At the r2SCAN level, an O atom (bonded to 2 In and 1 Ga; 3.29 Å from the defect) at an O vacancy holding two H (charge +2; as one H on metal and a hydroxyl; the missing O was bonded to 2 In and 1 Ga; nearest metals Ga at 1.9 Å, In at 2.2 Å, In at 2.2 Å, In at 3.4 Å and In at 3.7 Å) in amorphous indium-gallium oxide (2:1 In:Ga) (remark: such values missed their lab check; a learned potential made the glass) shows a ¹⁷O quadrupole coupling constant (C_Q) of -4.73 MHz and an asymmetry parameter of the nuclear quadrupole interaction of 0.80.

According to r2SCAN, platinum on the aluminum site (PtAl) in zinc blende AlP (remark: the spin is unsure) has an unpaired-electron count n_unp at a net charge of +2 of 1, an unpaired-electron count n_unp at a net charge of -2 of 1, a Pt local moment for q = +2 (PAW sphere) of 0.27 Bohr magnetons and a Pt local moment for q = -2 (PAW sphere) of 0.34 Bohr magnetons.

At the PBEsol on HSE06 geometries level, an O vacancy with added N (charge -1; 1.3 Å into the amorphous InGaZnO4 from the interface; nearest its centre are N at 0.0 Å, Ga at 1.9 Å and In at 2.1 Å) in a stack of a-SiO2-coated a-InGaZnO4 (remark: atoms' shifts narrowly missed their lab check; one small model of the interface) shows a defect-induced initial-state Ga 2p core-level shift for one atom 1.9 Å from the defect center of -0.33 eV, a defect-induced In 3d core-level binding energy shift (initial-state approximation, mean of 2 atoms at 2.1 Å from the defect centre) of -0.27 eV, a defect-induced initial-state Zn 2p core-level shift for one atom 2.2 Å from the defect center of -0.59 eV, a defect-induced O 1s core-level binding energy shift (initial-state approximation, mean of 2 atoms at 2.9 Å from the defect centre) of -0.48 eV, a defect-induced chemical shift of the oxygen 1s binding energy (initial state, one atom, lower-valued of 2 environments at 3.0 Å from the defect centre) of -0.63 eV and a defect-induced ΔEB(O 1s) (initial state, one atom 3.0 Å from the defect center, higher of 2 distinct values there) of -0.32 eV.

At the r2SCAN level, an O atom (bonded to 2 Ga and 1 Zn; 3.10 Å from the defect) at an O vacancy (charge 0; the missing O was bonded to 3 Ga and 1 Zn; nearest metals Ga at 1.6 Å, Ga at 1.7 Å, Ga at 2.1 Å, Zn at 2.4 Å and Ga at 3.1 Å) in amorphous gallium-zinc oxide (1:2 Ga:Zn) (remark: not checked against measurements; a learned potential made the glass; with the core hole its sign may differ) shows an initial-state O 1s binding energy relative to the average for oxygen in the defect-free film of 0.18 eV and an O 1s binding energy shift in the initial-state approximation, relative to the same atom without the defect of -0.09 eV.

According to harmonic transition-state theory on r²SCAN+rVV10//rev-vdW-DF2, the reaction Ru(Me-amd)2(CO)2* → Ru(Me-amd)(CO)2* + Me-amd* on Al-terminated RuAl(100) precovered with 4.3 C2H5 per nm² (1.61 nm² cell, Me-amd: N,N'-dimethylacetamidinate) (remark: the same calculation in rev-vdW-DF2 missed its lab check on clean surfaces' barriers; the barrier may be too high, as the path starts above the reactants' lowest state; only an estimate, as no saddle converged; may be too fast, as any rise to the separated fragments isn't counted) has a 200 °C forward rate constant, log10(k/s⁻¹) of -9.7, a 300 °C forward rate constant, log10(k/s⁻¹) of -6.4, a 400 °C forward rate constant, log10(k/s⁻¹) of -4.2 and a decadic logarithm of the reactive sticking coefficient at 300 °C in the absence of blocking by the layer of -17.1.

According to r2SCAN, an In atom (bonded to 5 O; 3.45 Å from the defect) (the higher in coupling of 2 such) at an O vacancy with one H 3.7 Å away (charge -1; as H on metal; the missing O was bonded to 2 In and 1 Ga; the metals nearest to the vacant site are In at 2.0 Å, In at 2.0 Å, In at 3.4 Å, In at 3.4 Å and In at 3.5 Å) in amorphous indium-gallium oxide (3:1 In:Ga) (remark: such values missed their lab check, which had only other elements; a learned potential made the glass; metals trap two of the electrons, and in HSE06 such forms are almost never as stable as charge +1) has a C_Q(¹¹⁵In) of 278 MHz and an asymmetry parameter of the nuclear quadrupole interaction of 0.35.

According to r²SCAN+rVV10, the band of the Hf-O stretch of O bonded to two Al and Hf (mixed with the Al-O stretch of O bonded to two Al and Hf; one mode per cell) at the reacting site before the step O-HfCl3* + H2O → O-HfCl2(OH)* + HCl (earlier: HfCl4 binds at O-H and loses Cl as HCl) on hydroxylated α-Al2O3(0001) (15.3 bridging OH/nm²) (A_cell = 1.4 nm²) has a mean length of the bonds involved in the stretch of 1.979 Å, an axial component of the bond's Cartesian interatomic force constant of 14.5 eV/Å² and a contribution of the assigned motion to the band of 51 %.

At the r2SCAN level, Sb interstitial in a-AlN (q = +1, mean over supercells) (remark: not checked against measurements; a learned potential made the glass; a lower path may be missing) shows an overall barrier to travel 10 Å from the most stable position of 5.58 eV.

At the optB88-vdW//rev-vdW-DF2 level, the reaction Ta(NH3)Cp2* → Ta(NH2)Cp2* + H* on N-terminated ε-TaN(10-11) (remark: the same calculation in rev-vdW-DF2 missed its lab check) shows an activation barrier relative to the adsorbed reactant of 0.82 eV.

At the RPBE//rev-vdW-DF2 level, the reaction SiH3Cl* → SiH2Cl* + H* on Si-terminated IrSi(011) (axes b < a < c) precovered with 4.4 PF3 per nm² (lateral cell area: 1.57 nm²) (remark: any barrier to entering the layer is left out) shows a transition-state level on the energy profile, with the gas-phase reactant as zero of 0.97 eV.

At the r²SCAN with HSE06 band edges level, barium on the boron site (BaB) in cubic BAs (remark: such peaks were too low in GaN; this method missed its lab check on levels) shows an emission peak energy for radiative hole capture in charge state -1 of 0.88 eV.

At the LAK on r²SCAN geometries level, an O atom (bonded to 3 In and 1 Zn; 2.29 Å from the defect) at interstitial H (charge +1; as a hydroxyl; nearest metals Zn at 2.3 Å, Ga at 2.4 Å, In at 2.6 Å, Ga at 3.0 Å and In at 3.0 Å) in amorphous In-Ga-Zn oxide (In:Ga:Zn = 3:2:1) (remark: such values missed their lab check; a learned potential made the glass) shows a ¹⁷O quadrupole coupling constant (C_Q) of 2.68 MHz.

According to ωB97M-V//r²SCAN+rVV10, the etch reaction MnCl2(s) + 2 PEt3(g) → MnCl2(PEt3)2(g) of bulk crystalline MnCl2 (space group R-3m) (remark: only r2SCAN+rVV10 has a lab check's verdict) has an overall reaction energy per removed atom of 0.06 eV.

According to binary-encounter-Bethe (BEB) theory on G0W0 levels//ωB97X-D3(BJ), gaseous P(CF3)3 (name: tris(trifluoromethyl)phosphine) (remark: not checked against measurements) has a total ionisation cross section σ_ion for 12 eV electrons of 0.0152 Å², a total ionisation cross section σ_ion for 15 eV electrons of 0.379 Å², a total ionisation cross section σ_ion for 20 eV electrons of 2.18 Å², a total ionisation cross section σ_ion for 30 eV electrons of 7.31 Å², a total ionisation cross section σ_ion for 50 eV electrons of 13.3 Å² and a total ionisation cross section σ_ion for 70 eV electrons of 15.9 Å².

At the ωB97M-V//r²SCAN+rVV10 level, the reaction O-H* + SiH2Cl2 → O-SiH2Cl* + HCl (first ligand exchange) on m-ZrO2(-111) surface hydroxylated with 4.5 bridge-bonded OH per nm² (lateral cell area of 1.33 nm²) (remark: r2SCAN+rVV10 missed its lab check on barriers; a higher saddle may lie on the way; the saddle covers only part of the step) shows an activation barrier relative to the adsorbed state of 0.60 eV, a ΔETS with reactants at infinite separation as reference of -1.30 eV and an energetic span δE, max(Ej − Ei) with state j after state i, desorption included of 1.59 eV.

According to HSE06 + one-dimensional multiphonon theory, Al on Si's site next to interstitial H in β-Si3N4 (space group P63/m) (net spin 0 μB at charge 0 and 1 μB at charge -1, in a metastable form at charge 0) (remark: a lower electronic state was found; one charge is never the lowest (negative U); the carrier changes its orbital on the way; one vibration describes it poorly; from an extrapolated curve; such values missed their lab check badly, and real capture can be far faster) has an electron capture cross-section σn at room temperature via direct multiphonon emission, defect charge q = 0 before capture of 3.3e-18 cm², an electron capture cross-section σn at 150 K via direct multiphonon emission, defect charge q = 0 before capture of 4.5e-18 cm², an electron capture cross-section σn at 450 K via direct multiphonon emission, defect charge q = 0 before capture of 3.5e-18 cm², a Cn (300 K, direct multiphonon capture, defect charge q = 0 before capture) of 4.6e-11 cm³/s and an Ea of the electron capture cross section around 300 K, defect initially in charge state 0 of -0.01 eV.

At the ωB97M-V//r²SCAN+rVV10 level, the etch step (*Si)2(*SiH)SiF + HF(g) + H2O(g) → (*Si)2SiF2 + *SiH2 + H2O(g) (HF breaking the Si-Si dimer bond, with H2O as the proton's relay) on H-terminated Si(100)-(2×1), one H per dimer atom (A = 1.18 nm² per surface cell) (remark: not checked against measurements) shows a total co-adsorption energy of the two molecules in the initial state, negative for binding of -0.86 eV.

According to HSE06 on r²SCAN geometries, an In atom (bonded to 6 O; 3.74 Å from the defect) at an O vacancy holding one H (charge +1; as H on metal; the missing O was bonded to 3 In; nearest metals In at 2.0 Å, In at 2.3 Å, In at 2.3 Å, Zn at 3.0 Å and In at 3.4 Å) in amorphous In-Zn oxide (In:Zn = 5:1) (remark: such values missed their lab check, which had only other elements; a learned potential made the glass) has a C_Q(¹¹⁵In) of 222 MHz.

At the RPBE//r²SCAN+rVV10 level, the removal of one surface atom as GaCl3(g) on Cl-substituted GaN(0001) (8.6 NH2 replaced per nm², top Ga initially 75% NH2-capped and 25% NH3-capped) (A = 1.05 nm² per surface cell) (remark: not checked against measurements; an upper bound; the polar slab has an unscreened field) shows an energy cost of removal at the easiest site found, with any ligands abstracted from the surface of 1.70 eV.

At the r²SCAN ΔSCF level, an O atom (neighbours Ga at 1.84 Å (which has 4 O), Zn at 1.98 Å (4 O), Zn at 2.09 Å (4 O), Zn at 2.16 Å (4 O)) in amorphous In-Ga-Zn-O (In:Ga:Zn = 1:4:1) (defect-free, melt-quenched sample 8) (remark: not checked against measurements; a learned potential made the glass) shows an O 1s core-level binding energy shift relative to the O average in the defect-free film of 0.03 eV.

At the PBEsol ΔSCF on r²SCAN geometries level, a pair made of tantalum on the hafnium site and aluminum on the hafnium site (TaHf–AlHf) in monoclinic HfO2 (space group #14) (charge 0, atom: Ta with 7 O at 1.95 to 2.26 Å, part of the defect) (remark: such values missed their lab check, which had only other elements; the frozen core may make Ta's shifts 10 to 20% too large) shows a Ta 4f core-level binding energy shift relative to substitutional Ta on the Hf site in charge state +1 of -0.42 eV.

At the HSE06-D3(BJ) on r²SCAN+rVV10 geometries level, a bilayer of ZrSSe (S-Zr-Se from the bottom) on SnSe2 in AbC CaB stacking (sites lettered from the bottom, anions in capitals, strained to a common lattice) (remark: not checked against measurements) shows an electrostatic potential of the top vacuum region relative to the bottom one of -143.9 mV.

At the HSE06 level, Zn on Si's site in 4H-SiC (space group P63mc) (4H polytype, hexagonal (h) Si site, charge -1, 1 unpaired electron) (remark: its small supercell probably lowers the symmetry; rough, as its electronic state depends on the k-points) shows a shortest Zn–C interatomic distance of 2.00 Å, a spring constant for stretching between zinc and the closest carbon atom of 7.7 eV/Å², an interatomic distance r_Zn–C (2nd nearest C) of 2.03 Å, a bond-stretching force constant between zinc and its 2nd closest carbon atom of 5.2 eV/Å², a distance between Zn and its 3rd closest C neighbor of 2.04 Å and a spring constant for stretching between zinc and the 3rd closest carbon atom of 4.2 eV/Å².

According to HSE06 on r²SCAN+rVV10 geometries, a bilayer of ZrSSe (S-Zr-Se from the bottom) on ZrSSe (Se-Zr-S from the bottom) in AcB AcB stacking (sites lettered from the bottom, anions in capitals) (remark: not checked against measurements) has an E_VBM(Γ) − E_vac (top side) of -6.465 eV, a fraction of the VBM probability density in layer 1 from the bottom of 50 %, a fraction of the VBM probability density in layer 2 from the bottom of 50 %, a CBM energy at the M point referenced to the top-surface vacuum level of -5.067 eV, a layer-projected weight of the conduction band minimum (CBM) on layer 1 from the bottom of 50 % and a layer-projected weight of the conduction band minimum (CBM) on layer 2 from the bottom of 50 %.